gas-phase ion-pair formation e⁻ + RhCp(PF3) → RhCp⁺ + PF3⁻ + e⁻ by PBE0-D3(BJ)//ωB97X-D3(BJ) (remark: not checked against measurements; a ground state's spin is unsure) => thermochemical threshold at 0 K 8.67 eV
the gas-phase dissociative ionization e⁻ + InF3(PMe3) → InF3⁺ + PMe3 + 2 e⁻ by ωB97M-V//ωB97X-D3(BJ) (remark: not checked against measurements) => thermochemical threshold at 0 K 14.54 eV
gas-phase DI channel e⁻ + (COF)₂ → 2e⁻ + CFCFO⁺ + O, parent molecule: oxalyl fluoride by B2GP-PLYP-D3(BJ)//ωB97X-D3(BJ) (remark: this method's mean absolute error is over its lab check's limit) => thermochemical threshold at 0 K 17.98 eV
FeBr(CO)₄⁻ + Br dissociation channel of electron attachment to an isolated FeBr₂(CO)₄ molecule by PBE0-D3(BJ)//ωB97X-D3(BJ) (remark: not checked against measurements; the double hybrid and the other functionals disagree) => thermochemical threshold at 0 K -0.53 eV
gas-phase DI channel e⁻ + HfF₂(OH)₂ → 2e⁻ + HfF(OH)₂⁺ + F by B2GP-PLYP-D3(BJ)//ωB97X-D3(BJ) (remark: not checked against measurements) => thermochemical threshold at 0 K 13.84 eV
gas-phase ion-pair formation e⁻ + TaCl5(SMe2) → TaCl5⁻ + Me2S⁺ + e⁻ by ωB97M-V//ωB97X-D3(BJ) (remark: not checked against measurements) => thermochemical threshold at 0 K 6.78 eV
the gas-phase dissociative ionization e⁻ + n-C4F9 → CF3CF2CF2CF + F⁺ + 2 e⁻, parent molecule: nonafluorobutyl radical by ωB97M-V//ωB97X-D3(BJ) (remark: not checked against measurements) => thermochemical threshold at 0 K 22.12 eV
gas-phase DEA channel Cr(CO)₅ + e⁻ → Cr(CO)₄⁻ + CO by ωB97M-V//ωB97X-D3(BJ) (remark: not checked against measurements) => thermochemical threshold at 0 K 0.03 eV
gas-phase dissociative ionization e⁻ + Ga(vinyl)2 → Ga(vinyl) + C2H3⁺ + 2 e⁻ by ωB97M-V//ωB97X-D3(BJ) (remark: not checked against measurements) => thermochemical threshold at 0 K 10.15 eV
dipolar dissociation (DD) channel e⁻ + RhBr₂ → Br⁻ + [RhBr]⁺ + e⁻ (gas phase) by r2SCAN-D4//ωB97X-D3(BJ) (remark: not checked against measurements) => thermochemical threshold at 0 K 8.17 eV
the gas-phase dissociative ionization e⁻ + MoCpH → MoCp + H⁺ + 2 e⁻ by ωB97M-V//ωB97X-D3(BJ) (remark: not checked against measurements; a ground state's spin is unsure) => thermochemical threshold at 0 K 16.57 eV
SiH(NCO)⁻ + H dissociation channel of electron attachment to an isolated SiH₂(NCO) molecule by B2GP-PLYP-D3(BJ)//ωB97X-D3(BJ) (remark: not checked against measurements) => thermochemical threshold at 0 K 1.36 eV
the gas-phase dissociative ionization e⁻ + VO → V⁺ + O + 2 e⁻ by ωB97M-V//ωB97X-D3(BJ) (remark: not checked against measurements; unsure, as CCSD(T) disagrees) => thermochemical threshold at 0 K 12.68 eV
the gas-phase dissociative ionization e⁻ + FeCpMe(CO) → FeCp(CO) + CH3⁺ + 2 e⁻ by B2GP-PLYP-D3(BJ)//ωB97X-D3(BJ) (remark: not checked against measurements; spin-contaminated) => thermochemical threshold at 0 K 11.99 eV
gas-phase DI channel e⁻ + AsH₂Cl → 2e⁻ + AsH₂⁺ + Cl by CCSD(T)//ωB97X-D3(BJ) (remark: not checked against measurements) => thermochemical threshold at 0 K 12.42 eV
gas-phase dissociative electron attachment e⁻ + ZnMe(SMe) → ZnMe⁻ + SMe by B2GP-PLYP-D3(BJ)//ωB97X-D3(BJ) (remark: not checked against measurements) => thermochemical threshold at 0 K 2.58 eV
gas-phase dissociative ionization e⁻ + Ti(OMe)3 → Ti(OMe)2 + OCH3⁺ (rearranged) + 2 e⁻ by CCSD(T)//ωB97X-D3(BJ) (remark: not checked against measurements) => thermochemical threshold at 0 K 11.98 eV
gas-phase dissociative electron attachment e⁻ + tBuCOOH → (CH3)2CC(O)OH⁻ + CH3, parent molecule: pivalic acid by B2GP-PLYP-D3(BJ)//ωB97X-D3(BJ) (remark: not checked against measurements) => thermochemical threshold at 0 K 1.91 eV
gas-phase ion-pair formation e⁻ + Ni(MeCp)(OH) → Ni(MeCp)⁺ + OH⁻ + e⁻ by B2GP-PLYP-D3(BJ)//ωB97X-D3(BJ) (remark: not checked against measurements; a ground state's spin is unsure) => thermochemical threshold at 0 K 9.03 eV
the gas-phase dissociative electron attachment e⁻ + WO2(NEtMe)2 → WO(NEtMe)2 + O⁻ by ωB97M-V//ωB97X-D3(BJ) (remark: not checked against measurements) => thermochemical threshold at 0 K 5.57 eV
gas-phase dissociative electron attachment e⁻ + AlMe(OiPr) → AlMe + OiPr⁻ by CCSD(T)//ωB97X-D3(BJ) (remark: not checked against measurements) => thermochemical threshold at 0 K 1.63 eV
gas-phase ion-pair formation e⁻ + AsMe2(SMe) → AsMe(SMe)⁺ + CH3⁻ + e⁻ by r2SCAN-D4//ωB97X-D3(BJ) (remark: not checked against measurements) => thermochemical threshold at 0 K 9.60 eV
electron-attachment-induced cleavage of vapor-phase IrCl₃Br into neutral IrCl₃ and the atomic bromine anion by CCSD(T)//ωB97X-D3(BJ) (remark: not checked against measurements; a ground state's spin is unsure) => thermochemical threshold at 0 K -1.59 eV
InI⁻ + H dissociation channel of electron attachment to an isolated InHI molecule by PBE0-D3(BJ)//ωB97X-D3(BJ) (remark: not checked against measurements) => thermochemical threshold at 0 K 0.14 eV